Simulation summary

We ran r²SCAN on ZrOsSi [P-62m] and found that its magnetic moment is 0.00 μB/atom. We ran r²SCAN on Zr5Pb3B [#193] and found that its magnetic moment is 0.00 μB/atom. When CrGeS3 [R-3] is calculated with r2SCAN+rVV10, the magnetic moment is 0.00 μB/atom. We ran r²SCAN on Ba2NiScPO3 [#129] and found that its magnetic moment is 0.00 μB/atom.